Calculated properties

With r²SCAN, we obtain for Sn incorporated on the Al sublattice (Sn(Al)) (site 1 of 2) in In2AlAs3 [Pm] (1 in 4) (remark: doubtful) a substitutional energy of 1.63 eV. With PBEsol, we obtain for the (100) surface of TiNi4Cu3 [I4/mmm] (3.6 Å film) a N(E) within ~0.2 eV of EF of 0.703 states/eV per atom. Calculations on the Pt3PdNi4 (1 1 0) surface [P4mm] (3.8 Å film) with r²SCAN yield a N(E) within ~0.2 eV of EF of 0.897 states/eV per atom, a spin polarization around the Fermi energy of -57.46 % and a highest spin moment of any atom of 1.164 Bohr magnetons. Calculations on Zn25Fe2Se27 [Imm2] (close pair) with r²SCAN yield a shortest Fe–Fe distance of 4.039 Å. Calculations on a slab model of the (11-20) surface of CaNiSi2 (about 8 Å thick (on the ordered crystal's own axes), with Sr for the outermost Ca) with HSE03+SOC yield a N(E) within ~0.2 eV of EF of 0.322 states/eV per atom. With PET-OMat-S (machine-learned potential), we obtain for Fe2RuB3 [R32] a speed of sound (shear waves, polycrystal) of 4.526 km/s and a Debye temperature (elastic) of 725.2 K. With r2SCAN0, we obtain for MgCu2SnTe4 [I-42m] a computed E_LUMO − E_HOMO of 1.635 eV. With r²SCAN, we obtain for a neutral Hf monovacancy (V(Hf)) (site 1 of 3) in Hf3TiNbN5 [R3m] (40-atom cell, from the pure elements) (remark: doubtful) a formation energy E_f of 1.71 eV. With PBEsol, we obtain for the Co3PdNi2 (11-20) surface [P3m1] (6.3 Å film) a N(E) within ~0.2 eV of EF of 1.197 states/eV per atom, a spin polarization around the Fermi energy of -72.38 % and a highest spin moment of any atom of 1.984 Bohr magnetons. With PBEsol, we obtain for the Fe3Pt2Ni (1 0 0) surface [C2/m] (12.8 Å film) a vacuum work function of 5.19 eV. Calculations on the TiMnFeCo (1 1 0) surface [F-43m] (6.1 Å film) with vdW-DF-C09 (remark: doubtful) yield a N(E) within ~0.2 eV of EF of 1.143 states/eV per atom, a spin polarization around the Fermi energy of -30.51 % and a highest spin moment of any atom of 3.223 Bohr magnetons. With LDA, we obtain for I substituting for S (site 3 of 7) in TaW3S7Te [P1] (1 in 14) (remark: doubtful: it includes the strain energy of another functional's geometry) a substitutional energy of 0.73 eV. Calculations on the Ca3Pd2In3Ge (10-10) surface [P-62m] (6.6 Å film) with vdW-DF-cx (remark: doubtful) yield a N(E) within ~0.2 eV of EF of 0.511 states/eV per atom. With HSE06, we obtain for a neutral W monovacancy (V(W)) (site 1 of 2) in TaNbW2S8 [P3m1] (36-atom cell, from the pure elements) (remark: doubtful: it includes the strain energy of another functional's geometry) a formation energy E_f of 6.13 eV. With r²SCAN, we obtain for CaY2HfAs4 [P2/m] a lattice constant a of 6.973 Å, a b lattice parameter of 4.045 Å and a unit-cell parameter c of 7.057 Å. With PBEsol, we obtain for MgMo4Ir5 [P4/mmm] a N(E) within ~0.2 eV of EF of 0.542 states/eV per atom. Calculations on the La2ReO5 (1 0 1) surface [I4/m] (9.9 Å film) with PBEsol yield a mean nearest-neighbour distance of 2.052 Å, a distance between the top and bottom atomic planes of the slab of 9.149 Å and a smallest interatomic separation of 1.799 Å. Calculations on Mg2Cd3Se2Te3 [Cm] with PBEsol (remark: doubtful) yield a direction-averaged hole mass mh (harmonic mean) of 0.506 m₀. With r²SCAN, we obtain for the (100) surface of TiRh2 [Cmmm] (7.6 Å film) a mean nearest-neighbour distance of 2.585 Å, a distance between the top and bottom atomic planes of the slab of 5.820 Å and a smallest interatomic separation of 2.563 Å. With PBEsol+DMFT, we obtain for O incorporated on the N sublattice (O(N)) in Fe7InN2 [Fm-3m] (1 in 8) a maximum PM-phase persistent d-shell moment of 2.787 Bohr magnetons and a largest unscreened (instantaneous) d-shell local moment of 2.930 Bohr magnetons. Calculations on CdZn4S3Te2 [Imm2] with PBEsol yield a speed of sound (shear waves, polycrystal) of 2.204 km/s and a Debye temperature (elastic) of 256.5 K. Calculations on the Au2InSn (1 0 0) surface [Pmmn] (4.2 Å film) with PBEsol yield an E_surf of 0.71 J m-2. With MACE-MPA-0 (machine-learned potential), we obtain for Rh4InSn6 [I-42m] a second-order elastic constant C44 of 44.78 GPa, a Voigt-Reuss-Hill Poisson ratio ν_VRH of 0.320, a speed of sound (longitudinal, polycrystalline) of 4.358 km/s, a speed of sound (shear waves, polycrystal) of 2.244 km/s and a Debye temperature (elastic) of 269.6 K. With HSE06, we obtain for the Ta3Nb3Pt2 (10-10) surface [R32] (10.5 Å film) (remark: doubtful: it includes the strain energy of another functional's geometry) an E_surf of 2.78 J m-2. With PBEsol, we obtain for Pd5Ag2Au2Sn3 [Imm2] an atomic volume of 16.8 Å^3/atom. Calculations on Au incorporated on the Pt sublattice (Au(Pt)) in NbPt2 [Immm] (1 in 18) with r2SCAN+rVV10 yield a substitutional energy of 0.87 eV. With HSE06, we obtain for the (101) surface of IrIn2 [I4/mcm] (8.5 Å film) a computed band gap of 0.00 eV. With HISS, we obtain for In substituting for Y in YSi2 [P6/mmm] (1 in 8) a N(E) within ~0.4 eV of EF of 0.449 states/eV per atom. With LDA, we obtain for Al3GaPSb3 [Pm] (remark: doubtful: it includes the strain energy of another functional's geometry) a formation energy per atom of -0.18 eV per atom. With HSE06, we obtain for Pd substituting for Au (5-fold site) in BaAu2GaAl [Cmme] (1 in 12) a N(E) within ~0.4 eV of EF of 0.480 states/eV per atom. Calculations on the VInF3 (1 1 0) surface [C2/m] (11.1 Å film) with HSEsol yield a magnetic moment of 0.49 μB/atom. Calculations on the RbMgAgTe2 (1 0 0) surface [I-4m2] (9.0 Å film) with SevenNet-0 (machine-learned potential) (remark: doubtful: the cells may differ in a second way, such as a distortion that only some of them made, so their differences needn't come from the stated change) yield an E_surf of 0.20 J m-2.